the reaction Al(CH3CH(CH2)CH3)Cl* → Al(CH3CH(CH2)CH3)* + Cl* on Al-terminated Ni2Al3(10-11) by optB88-vdW//rev-vdW-DF2 (remark: this method puts whole depositions too far uphill) -> reaction energy (each species adsorbed separately) -0.48 eV
α-cristobalite SiO2(101) with 4.9 single silanols per nm², reaction O-AlMeCl* + OH → O-AlCl(CH2)* + H2O (hydrogen abstraction by a radical; following O-H* + AlMe2Cl → O-AlMeCl* + CH4; the grafted Al is bonded to one O and one OH of the surface), 1.63 nm² cell by RPBE//r²SCAN+rVV10 (remark: not checked against measurements) -> reaction energy (from the separated reactants to the separated products) -0.81 eV, reaction energy (from the separated reactants to the adsorbed products, before desorption) -0.88 eV, desorption energy of the gaseous product 0.07 eV
the reaction SiFCH3* → SiCH3* + F* on Si-terminated Mo5Si3(110) by optB88-vdW//rev-vdW-DF2 (remark: not checked against measurements) -> reaction energy (each species adsorbed separately) 0.34 eV
reaction Ti(CH3)2(Cp)* → Ti(CH3)2* + (Cp)* on Si-terminated TiSi(210) (axes b < c < a) by rev-vdW-DF2 (remark: this method puts whole depositions too far uphill) -> reaction energy (each species adsorbed separately) 0.46 eV
reaction Rh(EtCp)* → Rh(cyclo[C(CHCH3)CHCHCHCH])* + H* on Rh(100) by RPBE//rev-vdW-DF2 (remark: this method puts whole depositions too far uphill; an adsorbate's ring lies on the surface, and has nearly left its metal) -> reaction energy (each species adsorbed separately) 0.17 eV
the reaction Sc(cyclo[C(CH2)CHCHCHCH])(MeCp)2* → Sc(MeCp)2* + cyclo[C(CH2)CHCHCHCH]* on Sc/Si-terminated ScSi(010) (axes c < a < b) by optB88-vdW//rev-vdW-DF2 (remark: this method puts whole depositions too far uphill; an adsorbate's ring lies on the surface, and has nearly left its metal) -> reaction energy (each species adsorbed separately) -0.31 eV
otherwise Cl-passivated Ge(001)-2×1 surface, reaction GeH2(g) → GeH2* (addition to dangling bonds; the Ge atom bridges the two sites) at the two atoms of one dimer (bare Ge and bare Ge), in-plane supercell area 2.56 nm² by HSE06-D3(BJ)//r²SCAN+rVV10 (remark: not checked against measurements) -> reaction energy (from the separated reactants to the product) -2.75 eV
LaAlO3 glass, reaction La-O + HBr → La-Br + H-O of one molecule with one La-O bond, for a single typical 2.43 Å bond, target La 8-fold coordinated by O, leaving O 4-fold by La at 103°, 105° and 110° to the bond by r²SCAN+rVV10 (remark: this method missed its lab check on reaction energies; a learned potential made the glass; other bonds change too; the search is unsure in glasses with a metal; the molecule falls apart with no barrier; the attacked bond doesn't fully break; includes a lasting rearrangement of the glass) -> reaction energy (from the free gas and the empty glass, negative if favourable) 0.40 eV
ZrCpCl3* + AlH2* → ZrCpCl2* + AlH2Cl* on Al-terminated D0_23-ZrAl3(110) by optB88-vdW//rev-vdW-DF2 (remark: this method puts whole depositions too far uphill) -> reaction energy (each species adsorbed separately) -0.64 eV
CH3N(CH)CHCH(a) → CH3NCH(a) + C2H2(a), CoSi2(110), Co/Si termination by RPBE//rev-vdW-DF2 (remark: not checked against measurements) -> reaction energy (each species adsorbed separately) -0.26 eV
reaction Zr(CH3O)(MeCp)2(CH3)* → Zr(CH3O)(MeCp)2(CH2)* + H* on Si-terminated ZrSi2(021) (axes c < a < b) by r²SCAN+rVV10//rev-vdW-DF2 (remark: this method puts whole depositions too far uphill) -> reaction energy (each species adsorbed separately) -0.86 eV
bare cubic TaN(100), distorted, etch step XeF2(g) → 2 F (each on 1 Ta) + Xe (near the surface, with no covalent bond to it) (XeF2 breaking its Xe-F bond), 1.54 nm² slab cell by r²SCAN+rVV10 (remark: not checked against measurements; its electronic state is in doubt; the ideal slab's distortion is peculiar to this cell) -> reaction energy (from the separated reactants to the product) -8.87 eV
the reaction CH3CH2OH* → CH3CHOH* + H* on Ru(0001) precovered with 0.6 cymene per nm², 1.59 nm² cell, cymene: p-cymene by optB88-vdW//rev-vdW-DF2 (remark: not checked against measurements) -> reaction energy (each species adsorbed separately) -0.06 eV
reaction Pt(MeCp)* → Pt(cyclo[C(CH2)CHCHCHCH])* + H* on Pt(111) by r²SCAN+rVV10//rev-vdW-DF2 (remark: this method puts whole depositions too far uphill; an adsorbate's ring lies on the surface, and has nearly left its metal) -> reaction energy (each species adsorbed separately) -0.35 eV
α-Al2O3 (1-102) surface without adsorbates, etch step (*F)2(*O)(*OH)2AlF → the surface without it + AlF3(g) (AlF3 leaving; once the site has reacted with 3 HF), A_cell = 1.22 nm² by RPBE//r²SCAN+rVV10 (remark: not checked against measurements; other bonds change too) -> reaction energy (to the separated products) 2.57 eV, desorption energy of the gaseous product 2.37 eV
Mo(NH2)(CO)5_ads → Mo(NH2)(CO)4_ads + CO_ads on Mo2N(001) (β phase, Mo/N surface termination) by rev-vdW-DF2 (remark: this method puts whole depositions too far uphill; a ligand is bound by another atom than usual) -> reaction energy (each species adsorbed separately) -1.89 eV
elementary step Al(CH3)2Cl2* → Al(CH3)Cl2* + CH3* over Al/Cu-terminated CuAl2(101) (θ phase) by rev-vdW-DF2 (remark: this method puts whole depositions too far uphill) -> reaction energy (each species adsorbed separately) -0.38 eV
GeSe2 glass, reaction Ge-Se + NH3 → Ge-NH2 + H-Se of one molecule with one Ge-Se bond, site-averaged over 3 representative bonds by r²SCAN on r²SCAN+rVV10 geometries (remark: the same calculation in r2SCAN+rVV10 missed its lab check on reaction energies; a learned potential made the glass) -> reaction energy (from the free gas and the empty glass, negative if favourable) 1.06 eV
surface reaction Al(CH3)2(ads) + MoO2I2(ads) → Al(CH3)2I(ads) + MoO2I(ads) on Mo(111) by rev-vdW-DF2 (remark: this method puts whole depositions too far uphill; a bond is so stretched that an adsorbate may be little more than its pieces; a pose with a barely broken bond is lower) -> reaction energy (each species adsorbed separately) 0.34 eV
the reaction Hf(NH)F3* → Hf(NH)F2* + F* on Hf/N-terminated HfN(100) by optB88-vdW//rev-vdW-DF2 (remark: this method puts whole depositions too far uphill) -> reaction energy (each species adsorbed separately) 0.67 eV
the reaction H2* → 2 H* on Ir(111) precovered with 7.8 Cl per nm², 1.03 nm² cell by RPBE//rev-vdW-DF2 (remark: not checked against measurements; the search may have missed a lower arrangement of the layer) -> reaction energy (each species adsorbed separately) -0.11 eV
InGaZnO4 glass, reaction In-O + HBr → In-Br + H-O of one molecule with one In-O bond, single 2.19 Å bond chosen for low E_TS, 6 O around the attacked In, 1 Zn and 3 In around the leaving O, whose other bonds make 93°, 98° and 128° with this one by r²SCAN on r²SCAN+rVV10 geometries (remark: the same calculation in r2SCAN+rVV10 missed its lab check on reaction energies; a learned potential made the glass; other bonds change too; the search is unsure in glasses with a metal; the molecule falls apart with no barrier; the attacked bond doesn't fully break) -> reaction energy (from the free gas and the empty glass, negative if favourable) 0.53 eV